Simulation summary

[GGA-PBE] molybdomenite (PbSeO3), (001) surface plane, 19.2 Å film: electron affinity = 2.66 eV
[r²SCAN] monoclinic Al5GaSb6(010) surface (No. 8), 6.6 Å film: electron affinity = 4.78 eV
[PBE+D3(BJ)] orthorhombic ordered AlP0.8As0.2(100) surface (No. 44), 5.8 Å film: electron affinity = 5.07 eV
[HSE06@PBE] tetragonal Ba2HfO4(001) surface (No. 139), 6.8 Å film: electron affinity = 0.94 eV
[GGA-PBE] alpha-PbO2(100) surface (No. 60), 5.1 Å film: electron affinity = 6.72 eV
[r²SCAN] CdTiCl6, two-dimensional (2D) nanosheet: electron affinity = 5.77 eV
[HSE06@PBE] trigonal CdZn2Se3(11-20) surface (No. 156), 4.0 Å film: electron affinity = 3.18 eV
[HSE06@PBE] monoclinic In3AlGa2P3As3(010) surface (No. 8), 12.2 Å film: electron affinity = 3.76 eV
[LDA] rhombohedral BiSbSe2Te (No. 160), two-dimensional (2D) nanosheet, 1 layer: electron affinity = 5.00 eV
[GGA-PBEsol] trigonal In2GaSbAs2(11-20) surface (No. 156), 4.3 Å film: electron affinity = 3.73 eV
[PBE+D3] 1T-SnSe2 (P-3m1), sheet, 2 layers: electron affinity = 5.31 eV [measured: SnSe2 (P-3m1): electron affinity = 5.18 eV (n-type)]
[PBE0@PBE] sinoite (Si2N2O), (010) surface plane, 8.3 Å film: electron affinity = 2.64 eV
[GGA-PBEsol] t-HfO2(100) surface, 5.3 Å film: electron affinity = 2.10 eV [measured: HfO2 (phase not stated): electron affinity = 2.5 eV]
[PBE+D3(BJ)] Ge2N2O (Imm2), (110) surface, 11.8 Å film: electron affinity = 5.13 eV
[r²SCAN+D4] trigonal BeZn2SSe2(11-20) surface (No. 156), 7.6 Å film: electron affinity = 3.11 eV
[HSE] hexagonal K2CdZnBi2(11-20) surface (No. 187), 4.8 Å film: electron affinity = 2.42 eV
[GGA-PBE] rhombohedral GeBiSbTe4 (No. 160), two-dimensional (2D) nanosheet, 1 layer (remark: doubtful): electron affinity = 4.87 eV
[GGA-PBEsol] chalcopyrite MgSiN2 (I-42d), (110) surface, 8.1 Å film: electron affinity = 2.81 eV
[LDA] Na3VO4 (I-42m), (100) surface, 7.5 Å film: electron affinity = 3.77 eV
[WC] α-cristobalite GeO2(001) surface (No. 92), 18.0 Å film: electron affinity = 5.75 eV
[HSE] trigonal Sc2O3(11-20) surface (No. 164), 10.1 Å film: electron affinity = 1.35 eV
[GGA-PBE] zinc blende GaBi(110) surface, 9.0 Å film: electron affinity = 3.94 eV
[rSCAN] rock salt NaF(001) surface (No. 225), 7.0 Å film: electron affinity = 0.81 eV
[GGA-PBE] GaN, (110)-oriented slab, about 11 Å thick, with In for the outermost Ga: electron affinity = 4.38 eV